Calculated properties

Task: estimate the HSE06 hybrid DFT result for Ra2SrHf2O7 (I4/mmm) (remark: without LO-TO splitting).
Answer: highest-frequency Γ mode without LO–TO splitting 746 cm⁻¹

Q: What does PET-OMat-S (machine-learned potential) give for ScPdP (P-62m)?
A: The bulk modulus K is 131 GPa.

Q: What does PET-OMat-S (machine-learned potential) give for PbO (P63/mmc) (remark: without LO-TO splitting)?
A: The highest-frequency Γ mode without LO–TO splitting is 375 cm⁻¹.

Task: estimate the DFT-LDA result for LiScC (F-43m) (uniaxial [111] strain of +2%, laterally clamped).
Answer: E(ε) − E(0) 2.567 meV atom⁻¹ and uniaxial normal stress (compression negative) 3.554 GPa

Task: estimate the PBEsol0 result for K4STe (R-3m).
Answer: theoretical min. direct gap 3.458 eV

Task: estimate the rVV10 result for SnWPt2S4Se4 (C2/m).
Answer: electronic density of states near the Fermi level (within about 0.4 eV) 0.331 states/eV per atom, arithmetic mean of the Voigt and Reuss shear moduli 26.39 GPa, modulus of elasticity (Hill average) 66.42 GPa, highest Γ-point phonon frequency of the simulation cell 336.1 cm⁻¹ and Poisson's ratio νH in the Hill approximation 0.259

Task: estimate the SG4 result for InB4NSb4 (R3m).
Answer: volume per atom 17.5 Å³ per atom

Task: estimate the MACE-MPA-0 (machine-learned potential) result for Pd2Pt2Al (C2/m) (remark: without LO-TO splitting).
Answer: highest-frequency Γ mode without LO–TO splitting 203 cm⁻¹